DFT results

The reaction [C2H3O2]* + Ru(EtCp)(dmpd) → dmpd* + [C2H3O2]Ru(EtCp) (Ru(EtCp)(dmpd) = (2,4-dimethylpentadienyl)(ethylcyclopentadienyl)ruthenium) at a full inhibitor layer of acetic acid (bound by AcOH + NH2* → C2H3O2* + NH3; 4.3 per nm²) on NH2/NH-terminated amorphous Si3N4 (4.3 NH2/nm², 4.3 NH/nm²) (1.16 nm² cell, gas at 10 Pa) was studied in transition-state theory on HSE06-D3(BJ)//r2SCAN+rVV10 (remark: not checked against measurements; from a constrained structure, not a true saddle; its edge-sharing tetrahedra may be unusually reactive; one patch of a glass that a learned potential made; the slab has a lower form; with estimated vibrations), where its log10 of the rate constant of the reaction from the adsorbed state in s⁻¹ (250 °C) equals -41.9. Within r2SCAN+rVV10, an O atom (bonded to H and O; donating an H bond to N) of intact adsorbed H2O2 on distorted, bare (100) slab of cubic TaN (coverage 0.65 per nm²) (remark: the thin slab distorts; the surface is metastable, as it has a lower form; at best metastable, as a reacted form is lower) is found to have a bond length O-H of 1.01 Å, a bond length O-O of 1.46 Å, a hydrogen-bond length from H to its acceptor (donated to N) of 1.76 Å and a height above the adsorbate-free surface's top heavy atom of 2.5 Å. Within r2SCAN+rVV10//rev-vdW-DF2, *SiHCl2 → *SiHCl + *Cl on the Ni/Si-terminated NiSi(111) facet (remark: not checked against measurements) is found to have a reaction energy (each species adsorbed separately) of -0.65 eV. Within rev-vdW-DF2, the band of the Si-O stretch of OH bonded to Si (mixed with the motion of the slab's own bonds; the lower in wavenumber of 2 such; one mode per cell) at the reacting site after the step O-H* + Mo(NtBu)2(NMe2)2 → O-Mo(NtBu)2(NMe2)* + HNMe2 on SiO2(101) (α-cristobalite, 4.9 single silanols/nm²) (1.6 nm² cell) (remark: the product may have lower forms) is found to have a mean length of the stretching bonds of 1.646 Å. B at the Ru(0001)/Ta-terminated WC-type TaN(0001) coincidence interface (one solute atom per 1.01 nm², matched at 16:13 surface cells, rotated by 13.9°, TaN strained by 2.2% and 2.2%) was studied in DFT-r2SCAN (remark: this method missed its lab check; an idealized interface, with no sites tried inside the TaN; the host has moments that may be an artifact; the conductor would break within itself first), where its Rice-Wang change in the work of separation per solute atom (negative if embrittling) (solute on the TaN fracture surface) equals 0.35 eV and its change in the work of separation per area (solute on the TaN fracture surface) equals 0.06 J/m². Within ωB97M-V/SMD//B3LYP-D4, the breaking of the Si-O bond in a cluster model of SiO2, Si(OH)3-OSiF3, on reaction with HF in the aqueous phase (3 further explicit waters, etchant at 1 mol/L, associative path) (remark: this method missed its lab check) is found to have an electronic energy of the reactant complex relative to the separated reactants of -38.8 kJ/mol, an electronic energy of the first transition state relative to the separated reactants (Si-F forms and 2 H transfers) of -20.3 kJ/mol, an electronic energy of the intermediate relative to the separated reactants (adduct) of -51.1 kJ/mol, an electronic energy of the second transition state relative to the separated reactants (Si-O breaks and H transfer) of -26.3 kJ/mol and an electronic energy of the product complex relative to the separated reactants of -59.0 kJ/mol. Within B2GP-PLYP-D3(BJ)//ωB97X-D3(BJ), the gas-phase dissociative electron attachment e⁻ + SiH2Ph → SiHPh + H⁻ (remark: not checked against measurements) is found to have a thermochemical threshold energy at 0 K of 2.23 eV. the gas-phase dissociative electron attachment e⁻ + HfCp2Me → HfCp2 + CH3⁻ was studied in ωB97M-V//ωB97X-D3(BJ) (remark: not checked against measurements; a ground state's spin is unsure), where its thermochemical threshold energy at 0 K equals 3.25 eV.